We ran r2SCAN meta-GGA on PrPdSb (space group P6_3/mmc) (remark: 4f moments left out) and found that its magnetic moment is 0.0 μB per atom.
We ran r2SCAN meta-GGA on TcP2O6 (space group C2/c) and found that its magnetic moment is 0.0 μB per atom.